Calculated properties

Q: What does LAK on r2SCAN geometries give for rutile-phase GeO<sub>2</sub> (space group P42/mnm) with 1.04% of the O atoms replaced by H (7.5×10²⁰ cm⁻³) (periodic array of neutral dopants, at the undoped r2SCAN lattice, no spin-orbit coupling) (remark: not checked against measurements)?
A: The scattering potential of the dopant for conduction electrons (product of cell volume and r.m.s. matrix element, wave vector change 0.62 Å⁻¹, 1.07 eV from the band edge) is 230 eV Å³.

Q: What does TASK on r2SCAN geometries give for In<sub>2</sub>O<sub>3</sub> in the Ia-3 structure with 1.56% substitution of In by Bi (4.8×10²⁰ cm⁻³) (periodic array of neutral dopants, site beside 6 O, at the undoped r2SCAN lattice, site symmetry -3, no spin-orbit coupling) (remark: not checked against measurements; another form is close in energy, and other methods may prefer it)?
A: The scattering potential of the dopant for conduction electrons (product of cell volume and r.m.s. matrix element, wave vector change 0.54 Å⁻¹, 0.99 eV from the band edge) is 160 eV Å³.

Task: estimate the LAK on r2SCAN geometries result for rutile GeO<sub>2</sub> (P42/mnm) with Hf at 6.25% of the Ge positions and a dopant density of 2.2 × 10²¹ /cm³ (periodic array of neutral dopants, at the undoped r2SCAN lattice, no spin-orbit coupling) (remark: not checked against measurements).
Answer: scattering potential of the dopant for conduction electrons (product of cell volume and r.m.s. matrix element, wave vector change 0.90 Å⁻¹, 1.89 eV from the band edge) 19 eV Å³

Q: What does HSE06 on r2SCAN geometries give for In<sub>2</sub>O<sub>3</sub> in the Ia-3 structure with 2.08% substitution of O by S (9.5×10²⁰ cm⁻³) (periodic array of neutral dopants, at the undoped r2SCAN lattice, no spin-orbit coupling) (remark: not checked against measurements)?
A: The scattering potential of the dopant for conduction electrons (product of cell volume and r.m.s. matrix element, wave vector change 0.62 Å⁻¹, 1.21 eV from the band edge) is 28 eV Å³.

Task: estimate the HSE06 on r2SCAN+rVV10 geometries result for 2H-MoTe<sub>2</sub> (P63/mmc) substitutionally doped with osmium to 5.4×10²⁰ cm⁻³ (4.17% of the molybdenum sites) (bulk layered crystal, periodic array of neutral dopants, at the undoped r2SCAN+rVV10 lattice, site symmetry mm2, no spin-orbit coupling) (remark: not checked against measurements).
Answer: scattering potential of the dopant for conduction electrons (product of cell volume and r.m.s. matrix element, wave vector change 0.59 Å⁻¹, 0.02 eV from the band edge) 79 eV Å³

Q: What does TASK on r2SCAN geometries give for Mn-doped InGaZnO<sub>4</sub> (R3m, 11.1% of Ga sites substituted, 1.4×10²¹ cm⁻³) (crystal with Ga and Zn in separate layers, periodic array of neutral dopants, at the undoped r2SCAN lattice, no spin-orbit coupling) (remark: not checked against measurements)?
A: The scattering potential of the dopant for conduction electrons (product of cell volume and r.m.s. matrix element, wave vector change 0.73 Å⁻¹, 1.51 eV from the band edge) is 55 eV Å³.

Task: estimate the LAK on r2SCAN geometries result for rutile GeO2 (P42/mnm) with Mo on 4.17% of the Ge sites (1.5×10²¹ cm⁻³) (periodic array of neutral dopants, at the undoped r2SCAN lattice, no spin-orbit coupling) (remark: not checked against measurements).
Answer: scattering potential of the dopant for conduction electrons (product of cell volume and r.m.s. matrix element, wave vector change 0.73 Å⁻¹, 1.54 eV from the band edge) 38 eV Å³

Task: estimate the r2SCAN result for carbon-doped BAs (F-43m) with a dopant concentration of 5.7×10²⁰ atoms/cm³ (1.56% of the boron replaced) (periodic array of neutral dopants, at the undoped r2SCAN lattice, no spin-orbit coupling) (remark: not checked against measurements; its carriers are neither clearly free nor bound).
Answer: scattering potential of the dopant for conduction electrons (product of cell volume and r.m.s. matrix element, wave vector change 0.66 Å⁻¹, 0.01 eV from the band edge) 71 eV Å³

Q: What does TASK on r2SCAN+rVV10 geometries give for 2H-MoTe<sub>2</sub> (P63/mmc) substitutionally doped with selenium to 2.6×10²⁰ cm⁻³ (1% of the tellurium sites) (bulk layered crystal, periodic array of neutral dopants, at the undoped r2SCAN+rVV10 lattice, no spin-orbit coupling) (remark: not checked against measurements)?
A: The scattering potential of the dopant for conduction electrons (product of cell volume and r.m.s. matrix element, wave vector change 0.71 Å⁻¹, 0.00 eV from the band edge) is 12 eV Å³.

Task: estimate the TASK on r2SCAN geometries result for tin-doped BP (F-43m) with a dopant concentration of 6.7×10²⁰ atoms/cm³ (1.56% of the boron replaced) (periodic array of neutral dopants, at the undoped r2SCAN lattice, no spin-orbit coupling) (remark: not checked against measurements).
Answer: scattering potential of the dopant for conduction electrons (product of cell volume and r.m.s. matrix element, wave vector change 0.69 Å⁻¹, 0.04 eV from the band edge) 3 eV Å³

Task: estimate the LAK on r2SCAN geometries result for 3C-SiC (F-43m) with Se on 6.25% of the C sites (3.0×10²¹ cm⁻³) (periodic array of neutral dopants, at the undoped r2SCAN lattice, no spin-orbit coupling) (remark: not checked against measurements).
Answer: scattering potential of the dopant for conduction electrons (product of cell volume and r.m.s. matrix element, wave vector change 1.44 Å⁻¹, 0.00 eV from the band edge) 170 eV Å³

Q: What does r2SCAN give for cubic ZnS (F-43m) with a 6.25% Br fraction on the S sublattice (1.6×10²¹ cm⁻³) (periodic array of neutral dopants, at the undoped r2SCAN lattice, no spin-orbit coupling) (remark: not checked against measurements)?
A: The scattering potential of the dopant for conduction electrons (product of cell volume and r.m.s. matrix element, wave vector change 1.17 Å⁻¹, 1.21 eV from the band edge) is 12 eV Å³.